{"formula": "rhombohedral Ba2Mg3Si", "sg": "R-3m, no. 166", "xc": "HSE", "lowest optical phonon frequency at Γ (imaginary shown as negative) [cm^-1]": 34.94}